Relaxed structures from a DFT study of these cases:
- a Ge dangling bond (backed by two Si and one Ge) with N in place of the Ge near the interface of SiO2 on relaxed Si0.25Ge0.75(001)
- a Ge dangling bond (backed by two Si and one Ge) near the interface of SiO2 on relaxed Si0.25Ge0.75(001)

They can include metastable forms and reference structures, such as a clean host or a free molecule. Learned potentials proposed many of the starting structures, and made any amorphous part.

A periodic cell (Ge69H3NO72Si66, charge +2), relaxed in r2SCAN:
211
Lattice="11.2212 0 0 0 11.2212 0 0.0683 0.5976 30.4881" pbc="T T T"
O 10.627 5.533 0.109
O 11.138 0.318 0.366
Ge 1.681 7.423 0.44
O 5.378 9.296 0.444
O 3.583 11.123 0.425
Ge 6.678 1.16 0.463
Si 4.798 4.813 0.687
Si 6.693 6.375 0.7
Si 0.972 1.494 0.787
Si 10.081 10.37 0.801
Si 9.649 4.481 0.856
Si 5.89 8.375 1.697
Si 2.775 0.378 1.794
Ge 5.682 2.93 1.907
Ge 2.909 5.819 1.853
Ge 0.112 8.636 1.938
Ge 8.34 0.194 2.022
Ge 11.052 3.036 2.109
Ge 8.331 5.749 2.299
Ge 4.182 1.611 3.304
Ge 1.462 4.413 3.309
Ge 4.296 7.273 3.262
Ge 7.056 9.822 3.307
Ge 1.584 10.029 3.282
Ge 9.87 7.273 3.392
Ge 9.709 1.6 3.501
Ge 7.025 4.198 3.555
Ge 0.053 0.141 4.744
Ge 5.592 0.094 4.689
Si 2.843 3.014 4.75
Si 2.922 8.636 4.745
Ge 0.039 5.793 4.778
Ge 5.58 5.767 4.78
Si 8.485 8.614 4.821
Si 8.438 2.952 4.993
Ge 1.455 1.602 6.123
Ge 1.485 7.235 6.107
Ge 7.075 7.173 6.138
Ge 7.001 1.494 6.178
Si 4.195 4.373 6.15
Si 9.868 4.391 6.195
Si 4.233 9.99 6.157
Si 9.869 9.984 6.152
Ge 2.856 0.178 7.586
Ge 0.05 2.991 7.578
Ge 5.599 2.976 7.568
Ge 2.842 5.786 7.565
Ge 8.471 5.778 7.606
Ge 0.042 8.605 7.573
Ge 5.646 8.605 7.552
Ge 8.475 11.348 7.584
Ge 4.222 1.614 9.038
Ge 9.849 1.586 8.978
Ge 7.062 4.34 8.994
Ge 1.458 4.38 8.995
Ge 4.238 7.206 8.97
Ge 9.854 7.213 9.017
Ge 1.45 9.984 9.018
Ge 7.067 9.965 8.999
Si 8.499 2.976 10.407
Si 2.86 3.051 10.446
Ge 0.024 5.75 10.433
Ge 5.625 5.771 10.405
Si 2.868 8.584 10.411
Si 8.45 8.606 10.426
Ge 5.668 11.397 10.432
Ge 11.225 11.391 10.449
Si 4.254 9.97 11.742
Ge 1.453 1.643 11.777
Ge 7.127 1.61 11.814
Si 9.848 4.34 11.799
Si 4.219 4.444 11.831
Ge 1.478 7.156 11.789
Ge 7.065 7.18 11.78
Si 9.783 9.986 11.8
Ge 11.182 8.533 13.109
Ge 2.885 11.397 13.106
Ge 5.711 3.097 13.157
Ge 8.459 5.732 13.189
Ge 5.615 8.58 13.182
Ge 0.051 3.028 13.262
Ge 8.474 11.392 13.318
Ge 2.851 5.805 13.356
Ge 1.394 9.965 14.383
Ge 4.343 1.62 14.46
Ge 9.876 7.091 14.598
Ge 9.923 1.614 14.722
Ge 7.028 4.469 14.712
Ge 7.02 9.895 14.669
Ge 1.481 4.322 14.812
Ge 4.185 7.368 14.762
Si 2.995 2.796 16.036
Si 8.429 3.002 16.036
Si 8.544 8.531 15.978
Si 2.863 9.043 16.03
Ge 0.212 11.335 16.021
Ge 5.452 11.289 16.005
Ge 0.097 5.869 16.209
Ge 5.598 5.947 16.165
N 3.617 10.586 16.537
Si 2.415 0.604 17.014
Si 10.356 9.524 17.157
Si 7.138 1.47 17.328
Si 1.001 7.973 17.326
Si 4.318 4.281 17.363
Si 7.09 7.384 17.461
Ge 9.902 4.234 17.581
H 10.922 3.169 18.008
O 8.379 0.822 18.216
O 3.273 5.019 18.428
O 6.451 8.565 18.409
O 7.756 6.304 18.462
Si 5.659 2.746 18.574
O 2.286 0.543 18.655
O 9.869 9.916 18.68
O 1.147 7.746 18.958
O 4.535 1.758 19.217
Si 8.92 5.586 19.324
Si 8.949 11.056 19.378
O 2.165 2.927 19.624
O 0.906 5.22 19.6
Si 3.013 1.55 19.7
Si 2.354 4.519 19.675
O 10.024 6.708 19.733
O 6.557 3.358 19.765
Si 6.57 9.157 19.922
Si 0.403 6.72 19.972
O 7.621 10.381 20.02
O 5.092 9.637 20.405
O 9.897 0.617 20.452
O 8.238 5.025 20.693
Si 6.782 4.362 21.003
O 5.568 5.431 20.998
O 7.078 8.005 20.96
O 3.02 4.931 21.078
O 3.105 1.028 21.204
O 3.846 7.439 21.188
O 0.741 7.094 21.493
Si 4.166 5.913 21.637
Si 4.301 8.929 21.649
Si 10.488 11.444 21.928
O 3.027 9.796 22.115
O 9.982 9.925 22.121
O 0.875 11.434 22.171
O 6.794 3.491 22.35
Si 2.485 11.314 22.355
Si 6.849 7.983 22.571
O 5.418 8.727 22.838
O 9.824 1.202 23.018
O 6.847 6.468 23.13
Si 0.468 6.855 23.064
O 4.135 5.802 23.248
O 11.004 5.42 23.348
O 8.037 8.712 23.347
Si 9.583 9.107 23.447
O 10.631 7.917 23.63
O 3.047 0.579 23.797
Si 6.504 3.045 23.875
O 1.858 6.985 23.863
O 5.125 2.22 24.011
Si 9.259 1.921 24.347
O 7.651 2.009 24.333
O 9.833 3.406 24.377
Si 3.172 6.277 24.463
Si 10.108 4.954 24.611
Si 7.138 5.907 24.627
Si 4.039 1.344 24.83
O 6.496 4.418 24.761
O 8.739 5.796 24.79
O 9.669 10.008 24.751
O 2.801 4.971 25.325
O 3.927 7.353 25.399
O 9.716 1.162 25.704
O 3.151 2.387 25.686
O 6.52 6.976 25.693
O 4.743 11.552 25.904
O 10.954 5.146 25.973
Si 10.182 10.864 25.974
O 0.579 10.783 26.104
Si 3.205 3.833 26.38
Si 5.171 7.567 26.406
O 5.186 9.131 26.853
O 4.643 4.131 27.063
Si 4.486 10.565 27.173
O 9.549 10.236 27.332
O 2.879 10.439 27.361
Si 1.392 11.023 27.485
O 2.17 3.835 27.6
Si 10.721 5.085 27.555
O 1.284 1.368 27.834
O 4.981 6.678 27.754
O 9.222 5.601 27.923
O 10.922 3.574 28.146
Si 5.221 5.133 28.179
O 0.573 6.107 28.238
O 6.788 4.745 28.325
Si 1.154 2.872 28.37
O 5.028 11.149 28.619
Si 10.274 9.733 28.679
O 0.613 10.205 28.658
O 10.306 8.141 28.918
Si 8.061 5.433 29.024
Si 0.177 7.07 29.476
O 4.513 4.954 29.634
H 7.456 2.333 29.734
O 7.53 6.833 29.711
O 1.544 2.864 29.941
O 9.478 10.401 29.921
O 8.668 4.488 30.224
Si 5.096 11.326 30.241
H 2.763 9.049 30.432

A periodic cell (Ge69H3NO72Si66), relaxed in r2SCAN:
211
Lattice="11.2212 0 0 0 11.2212 0 0.0683 0.5976 30.4881" pbc="T T T"
O 10.648 5.517 0.12
O 11.165 0.33 0.356
O 3.601 11.144 0.429
Ge 6.699 1.186 0.49
Ge 1.703 7.436 0.491
O 5.398 9.317 0.451
Si 4.82 4.831 0.714
Si 6.699 6.399 0.725
Si 0.994 1.504 0.812
Si 10.108 10.39 0.834
Si 9.657 4.492 0.897
Si 5.907 8.394 1.713
Si 2.796 0.401 1.811
Ge 5.705 2.953 1.929
Ge 2.939 5.834 1.881
Ge 8.369 0.21 2.036
Ge 0.135 8.666 1.969
Ge 11.073 3.044 2.122
Ge 8.344 5.777 2.316
Ge 4.206 1.625 3.33
Ge 1.482 4.427 3.336
Ge 4.331 7.291 3.292
Ge 7.075 9.842 3.325
Ge 1.621 10.057 3.32
Ge 9.894 7.293 3.426
Ge 9.736 1.613 3.535
Ge 7.049 4.22 3.59
Ge 5.623 0.112 4.698
Ge 0.073 0.164 4.758
Si 2.862 3.033 4.759
Ge 0.065 5.811 4.788
Ge 5.609 5.777 4.798
Si 8.512 8.64 4.829
Si 2.958 8.659 4.758
Si 8.473 2.974 5.002
Ge 1.473 1.631 6.147
Ge 1.509 7.261 6.127
Ge 7.03 1.521 6.2
Si 4.209 4.397 6.175
Si 9.898 4.413 6.225
Ge 7.102 7.2 6.159
Si 4.28 10.006 6.183
Si 9.892 10.008 6.178
Ge 2.887 0.199 7.562
Ge 8.506 0.16 7.588
Ge 0.074 3.023 7.597
Ge 5.624 3.002 7.56
Ge 2.863 5.819 7.564
Ge 8.5 5.805 7.601
Ge 0.068 8.632 7.571
Ge 5.692 8.628 7.577
Ge 4.235 1.638 9.027
Ge 9.885 1.601 9.01
Ge 1.477 4.434 9.021
Ge 7.086 4.371 8.999
Ge 4.268 7.223 8.996
Ge 9.872 7.249 9.029
Ge 1.5 10.004 9.012
Ge 7.122 9.999 9.04
Ge 5.671 0.207 10.405
Si 8.506 3 10.386
Si 2.891 3.09 10.413
Ge 0.026 5.803 10.44
Ge 5.656 5.79 10.41
Si 2.9 8.614 10.406
Ge 0.084 11.408 10.435
Si 8.521 8.644 10.459
Ge 7.116 1.636 11.79
Ge 1.51 1.691 11.775
Si 4.268 4.418 11.832
Si 9.845 4.37 11.781
Ge 1.513 7.198 11.816
Ge 7.068 7.242 11.79
Si 4.279 9.996 11.751
Si 9.92 10.015 11.839
Ge 3.024 0.3 13.102
Ge 8.444 5.76 13.146
Ge 5.684 3.045 13.204
Ge 0.048 3.054 13.214
Ge 0.071 8.547 13.25
Ge 5.671 8.687 13.211
Ge 8.491 11.398 13.193
Ge 2.867 5.77 13.29
Ge 1.352 10.382 14.452
Ge 9.734 1.752 14.594
Ge 9.855 7.066 14.607
Ge 4.506 1.509 14.673
Ge 6.974 4.536 14.677
Ge 4.162 7.375 14.676
Ge 7.094 10.046 14.668
Ge 1.497 4.306 14.763
Si 8.468 8.508 15.91
Si 2.928 2.732 16
Si 8.371 3.114 16.007
Ge 11.037 11.496 16.021
Si 2.642 8.689 16.137
Ge 0.036 5.768 16.169
Ge 5.501 5.942 16.154
N 2.529 10.359 16.159
Ge 5.638 11.142 16.297
Si 1.979 0.618 16.941
Si 10.226 9.496 17.113
Si 7.23 1.512 17.247
Si 4.246 4.223 17.334
Si 0.753 7.8 17.307
Si 7.041 7.36 17.42
Ge 9.889 4.196 17.52
H 10.888 3.121 17.969
O 8.453 0.948 18.261
O 3.244 4.993 18.433
O 7.756 6.275 18.392
O 6.451 8.518 18.428
Si 5.637 2.677 18.481
O 2.206 0.467 18.566
O 9.828 9.928 18.657
O 1.036 7.653 18.934
O 4.506 1.617 19.024
Si 8.887 5.511 19.255
Si 8.944 11.096 19.361
Si 3.012 1.455 19.58
O 2.196 2.858 19.599
O 0.887 5.127 19.649
Si 2.352 4.454 19.676
O 6.348 3.258 19.818
O 9.975 6.602 19.783
Si 6.582 9.159 19.908
Si 0.355 6.623 19.987
O 7.601 10.413 19.981
O 5.096 9.609 20.41
O 9.907 0.593 20.474
O 8.177 4.905 20.589
Si 6.72 4.301 20.968
O 5.572 5.443 21.009
O 7.117 8.029 20.965
O 3.132 0.922 21.089
O 3.028 4.877 21.079
O 3.821 7.414 21.181
O 0.727 7.038 21.494
Si 4.153 5.89 21.628
Si 4.304 8.896 21.645
Si 10.509 11.432 21.939
O 3.036 9.764 22.134
O 10.015 9.912 22.156
O 0.902 11.436 22.157
Si 2.513 11.299 22.308
O 6.794 3.49 22.353
Si 6.868 7.976 22.568
O 5.418 8.684 22.834
O 9.859 1.189 23.045
O 6.89 6.462 23.127
Si 0.461 6.814 23.067
O 4.131 5.794 23.241
O 11.011 5.377 23.373
O 8.034 8.73 23.36
Si 9.591 9.086 23.465
O 10.61 7.867 23.624
O 3.08 0.609 23.736
Si 6.518 3.047 23.875
O 1.851 6.962 23.868
O 5.148 2.213 24.019
O 7.673 2.016 24.326
Si 9.278 1.903 24.37
O 9.872 3.378 24.449
Si 3.179 6.271 24.464
Si 7.152 5.903 24.63
Si 10.125 4.935 24.654
Si 4.048 1.341 24.82
O 6.5 4.417 24.762
O 8.748 5.768 24.813
O 9.697 9.956 24.786
O 2.831 4.968 25.337
O 3.933 7.361 25.384
O 9.695 1.118 25.723
O 3.165 2.385 25.677
O 6.523 6.981 25.68
O 4.737 11.537 25.892
O 10.973 5.17 26.004
Si 10.191 10.832 26.005
O 0.589 10.781 26.122
Si 3.228 3.825 26.394
Si 5.173 7.567 26.403
O 5.186 9.129 26.854
O 4.664 4.114 27.083
Si 4.494 10.569 27.189
O 9.564 10.21 27.363
O 2.887 10.447 27.369
Si 1.4 11.029 27.507
O 2.183 3.829 27.601
Si 10.741 5.107 27.593
O 4.978 6.666 27.736
O 1.289 1.378 27.833
O 9.239 5.616 27.946
O 10.941 3.586 28.16
Si 5.24 5.131 28.198
O 6.814 4.767 28.321
O 0.6 6.123 28.263
Si 1.169 2.877 28.393
O 5.043 11.159 28.622
Si 10.292 9.729 28.723
O 0.629 10.21 28.675
O 10.334 8.14 28.951
Si 8.077 5.451 29.055
Si 0.212 7.075 29.523
O 4.54 4.965 29.649
H 7.467 2.338 29.743
O 7.535 6.85 29.722
O 9.499 10.412 29.948
O 1.572 2.867 29.951
O 8.679 4.502 30.246
Si 5.119 11.351 30.26
H 2.771 9.054 30.437

A periodic cell (Ge69H3NO72Si66, charge +1, net moment 1 μB), relaxed in HSE06:
211
Lattice="11.2212 0 0 0 11.2212 0 0.0683 0.5976 30.4881" pbc="T T T"
O 10.629 5.534 0.148
O 11.159 0.317 0.382
Ge 6.699 1.178 0.49
Ge 1.698 7.43 0.499
O 5.4 9.309 0.46
O 3.609 11.131 0.453
Si 4.817 4.836 0.729
Si 6.697 6.392 0.745
Si 0.99 1.492 0.808
Si 10.105 10.377 0.844
Si 9.649 4.494 0.912
Si 5.904 8.389 1.719
Si 2.792 0.398 1.815
Ge 5.704 2.946 1.927
Ge 2.934 5.833 1.892
Ge 8.363 0.205 2.038
Ge 0.136 8.658 1.979
Ge 11.077 3.041 2.121
Ge 8.339 5.774 2.337
Ge 4.201 1.627 3.332
Ge 1.481 4.421 3.34
Ge 4.325 7.292 3.296
Ge 7.073 9.836 3.33
Ge 1.618 10.055 3.325
Ge 9.892 7.293 3.435
Ge 9.731 1.612 3.531
Ge 7.04 4.209 3.594
Ge 5.617 0.109 4.691
Ge 0.069 0.163 4.754
Si 2.861 3.032 4.762
Ge 0.062 5.805 4.787
Ge 5.603 5.775 4.793
Si 8.509 8.638 4.834
Si 2.958 8.661 4.761
Si 8.471 2.971 5.003
Ge 1.468 1.628 6.143
Ge 1.505 7.26 6.121
Ge 7.024 1.516 6.192
Si 4.206 4.395 6.172
Si 9.895 4.411 6.222
Ge 7.098 7.195 6.154
Si 4.278 10.007 6.183
Si 9.889 10.009 6.174
Ge 2.882 0.198 7.556
Ge 8.502 0.159 7.579
Ge 0.073 3.023 7.591
Ge 5.622 2.999 7.55
Ge 2.859 5.818 7.554
Ge 8.498 5.803 7.596
Ge 0.062 8.629 7.563
Ge 5.695 8.628 7.57
Ge 4.229 1.639 9.017
Ge 9.879 1.602 8.998
Ge 1.474 4.436 9.014
Ge 7.084 4.366 8.989
Ge 4.264 7.224 8.98
Ge 9.867 7.248 9.025
Ge 1.494 10 9.002
Ge 7.127 9.995 9.035
Ge 5.667 0.203 10.388
Si 8.507 3.002 10.377
Si 2.891 3.094 10.402
Ge 5.655 5.793 10.388
Ge 11.243 5.803 10.433
Si 2.891 8.606 10.392
Ge 0.078 11.409 10.417
Si 8.525 8.646 10.461
Si 4.272 9.989 11.725
Ge 7.112 1.631 11.768
Ge 1.493 1.7 11.751
Si 4.265 4.431 11.81
Si 9.842 4.369 11.774
Ge 1.514 7.191 11.809
Ge 7.066 7.233 11.777
Si 9.937 10.009 11.836
Ge 2.998 0.286 13.051
Ge 8.45 5.763 13.139
Ge 0.043 3.055 13.207
Ge 5.713 3.083 13.164
Ge 5.624 8.646 13.186
Ge 8.508 11.412 13.169
Ge 2.862 5.76 13.281
Ge 0.092 8.546 13.258
Ge 1.365 10.394 14.454
Ge 4.42 1.591 14.568
Ge 9.738 1.748 14.594
Ge 9.865 7.066 14.605
Ge 7.14 9.949 14.578
Ge 6.976 4.552 14.675
Ge 4.143 7.35 14.688
Ge 1.49 4.307 14.757
Si 8.478 8.488 15.928
Si 2.901 2.731 16.013
Si 8.401 3.146 15.99
Ge 5.87 11.417 15.999
Ge 11.038 11.49 16.012
Si 2.628 8.691 16.147
N 2.571 10.363 16.15
Ge 0.043 5.772 16.163
Ge 5.504 5.934 16.162
Si 1.967 0.606 16.937
Si 10.231 9.503 17.116
Si 7.281 1.611 17.327
Si 4.241 4.213 17.334
Si 0.74 7.797 17.325
Si 7.035 7.359 17.43
Ge 9.914 4.205 17.521
H 10.894 3.106 17.954
O 8.47 0.948 18.273
O 3.247 4.998 18.415
O 7.781 6.288 18.383
O 6.44 8.527 18.416
Si 5.587 2.658 18.519
O 2.161 0.46 18.561
O 9.835 9.94 18.651
O 4.481 1.522 18.921
O 0.995 7.634 18.946
Si 8.878 5.488 19.253
Si 8.954 11.09 19.382
Si 3.006 1.43 19.56
O 2.246 2.859 19.569
O 0.898 5.109 19.635
Si 2.37 4.455 19.669
O 9.967 6.543 19.831
O 6.182 3.214 19.908
Si 6.576 9.156 19.907
Si 0.348 6.59 20.009
O 7.599 10.408 19.961
O 5.091 9.611 20.394
O 9.905 0.591 20.489
O 8.129 4.817 20.519
Si 6.677 4.277 20.995
O 7.109 8.031 20.957
O 3.152 0.926 21.068
O 3.045 4.888 21.06
O 5.577 5.458 21.051
O 3.825 7.427 21.181
O 0.736 6.996 21.507
Si 4.147 5.906 21.643
Si 4.305 8.909 21.641
Si 10.529 11.451 21.957
O 3.043 9.784 22.122
O 0.922 11.481 22.14
O 10.064 9.928 22.178
Si 2.529 11.32 22.304
O 6.816 3.488 22.376
Si 6.87 7.997 22.566
O 5.423 8.707 22.82
O 9.869 1.203 23.053
O 6.903 6.495 23.143
Si 0.455 6.802 23.085
O 4.094 5.81 23.248
O 8.036 8.78 23.321
O 11.017 5.365 23.398
Si 9.597 9.093 23.465
O 10.579 7.846 23.597
O 3.099 0.631 23.723
Si 6.533 3.05 23.899
O 1.832 6.98 23.896
O 5.177 2.198 24.03
Si 9.298 1.903 24.391
O 7.697 2.037 24.352
O 9.911 3.366 24.486
Si 3.163 6.288 24.486
Si 7.153 5.912 24.639
Si 10.13 4.928 24.678
Si 4.059 1.348 24.825
O 6.488 4.432 24.76
O 8.744 5.746 24.814
O 9.702 9.923 24.806
O 2.825 4.987 25.36
O 3.938 7.37 25.391
O 9.703 1.093 25.726
O 3.183 2.41 25.66
O 6.526 6.989 25.686
O 4.718 11.539 25.905
O 10.961 5.188 26.028
Si 10.192 10.809 26.018
O 0.587 10.752 26.132
Si 3.227 3.835 26.402
Si 5.178 7.574 26.41
O 5.19 9.135 26.857
O 4.652 4.128 27.105
Si 4.488 10.567 27.199
O 9.56 10.203 27.377
O 2.884 10.432 27.383
Si 1.398 11.012 27.512
O 2.175 3.811 27.6
Si 10.732 5.094 27.613
O 4.988 6.674 27.741
O 1.287 1.362 27.819
O 9.232 5.6 27.974
O 10.935 3.566 28.154
Si 5.235 5.143 28.214
O 6.803 4.764 28.349
O 0.592 6.096 28.298
Si 1.16 2.857 28.383
O 5.035 11.154 28.633
Si 10.293 9.721 28.73
O 0.625 10.207 28.685
O 10.34 8.132 28.948
Si 8.069 5.443 29.078
Si 0.201 7.066 29.536
H 7.469 2.335 29.746
O 4.533 4.993 29.664
O 7.53 6.84 29.748
O 1.558 2.841 29.942
O 9.503 10.393 29.962
O 8.671 4.498 30.27
Si 5.117 11.339 30.267
H 2.768 9.045 30.446

A periodic cell (Ge69H3NO72Si66), relaxed in HSE06:
211
Lattice="11.2212 0 0 0 11.2212 0 0.0683 0.5976 30.4881" pbc="T T T"
O 10.595 5.546 0.127
O 11.141 0.311 0.373
O 3.591 11.121 0.448
Ge 6.684 1.169 0.496
Ge 1.681 7.417 0.497
O 5.383 9.297 0.463
Si 4.806 4.829 0.732
Si 6.687 6.385 0.747
Si 0.974 1.485 0.8
Si 10.089 10.367 0.835
Si 9.638 4.492 0.905
Si 5.89 8.378 1.725
Si 2.772 0.387 1.812
Ge 5.686 2.936 1.929
Ge 2.92 5.822 1.894
Ge 8.35 0.19 2.04
Ge 0.113 8.646 1.971
Ge 11.065 3.036 2.115
Ge 8.325 5.76 2.338
Ge 4.182 1.613 3.33
Ge 1.467 4.41 3.345
Ge 4.311 7.281 3.3
Ge 7.055 9.825 3.336
Ge 1.596 10.04 3.317
Ge 9.876 7.282 3.435
Ge 9.722 1.601 3.528
Ge 7.025 4.195 3.595
Ge 5.593 0.097 4.696
Ge 0.056 0.146 4.755
Si 2.846 3.015 4.766
Ge 0.044 5.794 4.791
Ge 5.588 5.758 4.796
Si 2.931 8.648 4.758
Si 8.493 8.623 4.837
Si 8.454 2.953 5.001
Ge 1.459 1.605 6.147
Ge 1.491 7.242 6.129
Ge 7.007 1.498 6.194
Si 4.194 4.376 6.177
Si 9.876 4.395 6.22
Ge 7.082 7.178 6.158
Si 4.239 9.998 6.181
Si 9.873 9.992 6.178
Ge 5.653 8.613 7.548
Ge 2.861 0.184 7.589
Ge 0.054 2.997 7.579
Ge 5.609 2.978 7.56
Ge 2.843 5.791 7.563
Ge 8.481 5.783 7.605
Ge 0.048 8.612 7.57
Ge 8.479 11.359 7.582
Ge 4.231 1.624 9.049
Ge 9.857 1.59 8.992
Ge 7.069 4.342 9.004
Ge 1.464 4.384 9.009
Ge 4.244 7.213 8.978
Ge 9.861 7.221 9.03
Ge 1.456 9.987 9.033
Ge 7.076 9.969 9.008
Si 8.508 2.985 10.393
Si 2.872 3.06 10.435
Ge 0.027 5.754 10.42
Ge 5.631 5.776 10.385
Si 2.878 8.591 10.4
Si 8.458 8.615 10.415
Ge 5.675 11.403 10.418
Ge 11.23 11.394 10.441
Si 4.262 9.977 11.741
Ge 1.468 1.647 11.775
Ge 7.139 1.615 11.808
Si 9.853 4.345 11.795
Si 4.231 4.452 11.828
Ge 1.484 7.161 11.785
Ge 7.071 7.183 11.774
Si 9.788 9.988 11.803
Ge 5.721 3.104 13.13
Ge 11.188 8.537 13.085
Ge 2.896 11.402 13.089
Ge 0.06 3.036 13.236
Ge 8.467 5.738 13.168
Ge 5.625 8.584 13.162
Ge 2.864 5.814 13.334
Ge 8.481 11.398 13.3
Ge 4.353 1.631 14.445
Ge 1.401 9.967 14.372
Ge 9.881 7.103 14.584
Ge 9.93 1.626 14.701
Ge 7.038 4.47 14.693
Ge 7.024 9.902 14.659
Ge 1.489 4.333 14.789
Ge 4.194 7.379 14.754
Si 2.993 2.804 16.01
Si 8.437 3.002 16.014
Si 8.555 8.543 15.966
Si 2.867 9.053 16.011
Ge 5.45 11.295 15.982
Ge 0.22 11.35 15.989
Ge 5.613 5.951 16.142
Ge 0.109 5.885 16.18
N 3.623 10.599 16.527
Si 2.415 0.612 16.983
Si 10.374 9.543 17.13
Si 7.143 1.474 17.305
Si 4.328 4.279 17.329
Si 1.006 7.98 17.308
Si 7.111 7.379 17.44
Ge 9.92 4.241 17.538
H 10.933 3.178 17.994
O 8.363 0.84 18.24
O 3.303 5.014 18.421
O 6.468 8.549 18.411
Si 5.656 2.742 18.534
O 7.784 6.311 18.451
O 2.274 0.559 18.631
O 9.896 9.952 18.658
O 1.133 7.744 18.952
O 4.54 1.734 19.165
Si 8.937 5.563 19.294
Si 8.964 11.066 19.365
O 2.196 2.934 19.634
O 0.935 5.216 19.595
Si 3.026 1.548 19.664
Si 2.385 4.524 19.661
O 6.498 3.355 19.768
O 10.033 6.673 19.755
Si 6.597 9.148 19.91
Si 0.412 6.707 19.962
O 7.658 10.359 20.02
O 5.124 9.641 20.4
O 9.905 0.618 20.461
O 8.241 4.989 20.655
Si 6.784 4.351 20.986
O 5.592 5.442 21.037
O 7.087 8.005 20.965
O 3.047 4.95 21.064
O 3.135 1.03 21.173
O 3.876 7.455 21.202
O 0.75 7.064 21.492
Si 4.181 5.926 21.643
Si 4.333 8.947 21.645
Si 10.52 11.467 21.927
O 3.063 9.818 22.113
O 10.028 9.952 22.155
O 0.91 11.46 22.156
O 6.817 3.485 22.337
Si 2.519 11.337 22.337
Si 6.867 8.003 22.571
O 5.443 8.756 22.838
O 9.876 1.232 23.023
O 6.864 6.5 23.149
Si 0.473 6.845 23.061
O 4.122 5.815 23.252
O 8.055 8.745 23.328
O 11.014 5.416 23.378
Si 9.603 9.116 23.453
O 10.629 7.907 23.609
O 3.077 0.608 23.78
Si 6.535 3.048 23.861
O 1.854 6.99 23.876
O 5.18 2.189 24.007
O 7.702 2.042 24.325
Si 9.305 1.929 24.36
O 9.902 3.4 24.442
Si 3.174 6.292 24.474
Si 10.126 4.96 24.649
Si 7.141 5.911 24.634
O 6.494 4.423 24.739
Si 4.07 1.351 24.83
O 8.736 5.771 24.796
O 9.679 9.97 24.784
O 2.817 4.994 25.348
O 3.937 7.369 25.398
O 9.726 1.134 25.702
O 3.204 2.424 25.662
O 6.52 6.973 25.7
O 4.743 11.557 25.918
O 10.947 5.199 26.01
Si 10.193 10.842 25.995
O 0.588 10.761 26.109
Si 3.228 3.85 26.397
Si 5.176 7.576 26.416
O 5.194 9.141 26.85
O 4.651 4.157 27.094
Si 4.494 10.572 27.197
O 9.563 10.236 27.357
O 2.886 10.44 27.359
Si 1.4 11.02 27.488
O 2.177 3.818 27.596
Si 10.72 5.096 27.596
O 1.29 1.371 27.793
O 4.983 6.693 27.757
O 9.221 5.597 27.964
O 10.931 3.567 28.127
Si 5.229 5.156 28.218
O 6.794 4.769 28.347
O 0.58 6.094 28.286
Si 1.156 2.861 28.368
O 5.028 11.146 28.639
Si 10.293 9.734 28.707
O 0.626 10.218 28.663
O 10.341 8.143 28.91
Si 8.063 5.442 29.076
Si 0.186 7.07 29.521
H 7.448 2.321 29.745
O 4.521 4.992 29.662
O 7.526 6.838 29.749
O 1.54 2.833 29.929
O 9.497 10.393 29.941
O 8.665 4.489 30.26
Si 5.104 11.33 30.275
H 2.75 9.033 30.441
